Q: What does r²SCAN on HSE06 geometries give for a pair made of a substitutional Be impurity at the Si site and a substitutional F impurity at the C site in 4H-SiC in #186 (4H polytype, charge 0, spin 1/2, on the hexagonal site of Si and the quasi-cubic site of C, about C1 symmetry, nucleus: Si with 3 C at 1.85 to 1.86 Å, with the most spin) (remark: this charge is never the stable one)?
A: The N↑ − N↓ in the atom's Voronoi cell is 0.448 electrons.

Q: What does r²SCAN molecular dynamics give for the oxygen recoil atom in InGaZnO4 (layered, Ga/Zn-ordered structure, axes b < a < c, bonded to 3 In and 1 Zn, 182-atom cell at 0 K, kicked about 3° off [010], 43° from pointing at a bonded neighbour, on a line that passes 0.2 Å from the O atom 3.3 Å ahead, one trajectory after a recoil of 14.3 eV) (remark: may be off, as a trajectory didn't conserve energy well)?
A: The time of maximum potential energy is 104.8 fs, the PKA displacement at the potential energy maximum is 3.81 Å, the shortest Ga-Ga interatomic distance in the supercell during the trajectory is 2.92 Å, the minimum Ga–In distance reached in the cell is 3.26 Å, the minimum Ga–O distance reached in the cell is 1.56 Å and the minimum Ga–Zn distance reached in the cell is 2.90 Å.

Q: What does RPBE give for a pair made of an O interstitial and an Al vacancy in Al8Mo3 in #12 (V_Al(4i) whose nearest neighbor is Mo at 2.55 Å, β = 101°) (remark: not checked against measurements)?
A: The E_f − E_f,min for O sites, Al-rich limit bounded by zero native defect formation energy is 3.24 eV, the E_f − E_f,min for O sites, Mo-rich limit bounded by zero native defect formation energy is 0.84 eV and the formation energy relative to the most stable O site, at the midpoint of the chemical potential range is 1.61 eV.

Task: estimate the ωB97M-V/C-PCM//B3LYP-D4 result for the aqueous reaction Br2 + Al(OH)2(NH2)(H2O) → NH2Br + AlBr(OH)2(H2O) (undissociated molecules at 1 mol/L in pure water, no explicit solvent) (remark: checked against only a few measurements).
Answer: Gibbs free energy change for the reaction at 25 °C 37.9 kJ mol⁻¹